* uranium cobalt phosphide (UCoP2) (P4/nmm), (100)-oriented surface, 7.3 Å thick: SCAN+rVV10 (remark: doubtful) electronic density of states near the Fermi level (within about 0.2 eV) 1.476 states/eV per atom, spin polarisation near the Fermi level 71.05 %, maximum atom-resolved spin moment 1.833 μ_B
* CoPd3 intermetallic (P4/mmm), (110)-oriented surface, 3.8 Å thick: r²SCAN electronic density of states near the Fermi level (within about 0.2 eV) 1.010 states/eV per atom, maximum atom-resolved spin moment 2.360 μ_B
* PtNi2Ga intermetallic (I-4m2), (100)-oriented surface, 7.5 Å thick: GGA-PBEsol electronic density of states near the Fermi level (within about 0.2 eV) 1.279 states/eV per atom
* ruthenium tin selenide (RuSnSe), (010) slab, approximately 9 Å thick, indexed in the unit cell of the ordered structure: GGA-PBEsol electronic density of states near the Fermi level (within about 0.2 eV) 0.637 states/eV per atom
* WMo2O6 (P42/mnm), (001) surface, 8.1 Å film: HSE electronic density of states near the Fermi level (within about 0.2 eV) 0.229 states/eV per atom
* BaZn2Al (R-3m): HSE12s electronic density of states near the Fermi level (within about 0.2 eV) 0.543 states/eV per atom, mean magnitude of the group velocity on the Fermi surface 5.803 10⁵ m/s
* La3ZnIn2 intermetallic (P-3m1), (10-10)-oriented surface, 9.4 Å thick: r2SCAN+D3(BJ)+SOC electronic density of states near the Fermi level (within about 0.2 eV) 0.812 states/eV per atom
* nickel aluminum sulfide (NiAlS2) (I-42d): GGA-PBEsol electronic density of states near the Fermi level (within about 0.2 eV) 0.570 states/eV per atom, spin polarisation near the Fermi level -68.72 %, maximum atom-resolved spin moment 0.754 μ_B
* BaRh2In5 (Immm), (010) surface, 15.6 Å film: GGA-PBEsol electronic density of states near the Fermi level (within about 0.2 eV) 0.528 states/eV per atom
* Zr3Sn, (001) film, about 10 Å thick: MGGAC electronic density of states near the Fermi level (within about 0.2 eV) 1.058 states/eV per atom
* Sc2Au4ZnGa intermetallic (R-3m), (11-20)-oriented surface, 6.9 Å thick: r²SCAN (remark: doubtful) electronic density of states near the Fermi level (within about 0.2 eV) 0.465 states/eV per atom
* ScPdAg intermetallic (Cmcm), (001)-oriented surface, 10.7 Å thick: vdW-DF-cx electronic density of states near the Fermi level (within about 0.2 eV) 0.630 states/eV per atom
* Ca2GaSi (Amm2), (010) surface, 4.4 Å film: GGA-PBEsol electronic density of states near the Fermi level (within about 0.2 eV) 0.719 states/eV per atom
* Au3GaSn intermetallic (P21/m), (010)-oriented surface, 8.4 Å thick: r2SCAN+SOC electronic density of states near the Fermi level (within about 0.2 eV) 0.352 states/eV per atom
* VRh2Ga intermetallic (P4/mmm), (110)-oriented surface, 7.9 Å thick: r2SCAN+SOC electronic density of states near the Fermi level (within about 0.2 eV) 0.784 states/eV per atom
* Mn2Pt5Zn, (100) film, about 8 Å thick ({110} on the underlying cubic axes), with Cr for the outermost Mn: GGA-PBEsol electronic density of states near the Fermi level (within about 0.2 eV) 0.941 states/eV per atom, spin polarisation near the Fermi level 47.26 %, maximum atom-resolved spin moment 3.719 μ_B
* Fe2Pd6Ag, (001) film, about 8 Å thick (on the ordered crystal's own axes), with Ni for the outermost Fe: rev-vdW-DF2 electronic density of states near the Fermi level (within about 0.2 eV) 1.446 states/eV per atom, spin polarisation near the Fermi level -55.65 %, maximum atom-resolved spin moment 0.976 μ_B
* SrIrNiZn intermetallic, (11-20) slab, ~8 Å thick, outermost Ir replaced by Ru: HSE electronic density of states near the Fermi level (within about 0.2 eV) 0.348 states/eV per atom, spin polarisation near the Fermi level -9.88 %, maximum atom-resolved spin moment 1.219 μ_B
* Mg4NiCu2 intermetallic (R-3m): HSE electronic density of states near the Fermi level (within about 0.2 eV) 0.349 states/eV per atom
* MnFe2Ni (P3m1), (11-20) surface, 6.1 Å film: GGA-PBEsol (remark: doubtful) electronic density of states near the Fermi level (within about 0.2 eV) 1.042 states/eV per atom, spin polarisation near the Fermi level -23.72 %, maximum atom-resolved spin moment 3.804 μ_B
* Zr3Au2In intermetallic (P4/mmm), (110)-oriented surface, 8.7 Å thick: HSEsol electronic density of states near the Fermi level (within about 0.2 eV) 0.799 states/eV per atom
* Zr8Au (I4/mmm), (100) surface, 14.3 Å film: DFT-LDA electronic density of states near the Fermi level (within about 0.2 eV) 1.331 states/eV per atom
* strontium yttrium sulfide (SrY2S3) (P-3m1): r2SCAN+SOC electronic density of states near the Fermi level (within about 0.2 eV) 0.319 states/eV per atom
* LaPd4Sn2 intermetallic (P42/mnm), (001)-oriented surface, 10.6 Å thick: r2SCAN+SOC electronic density of states near the Fermi level (within about 0.2 eV) 0.745 states/eV per atom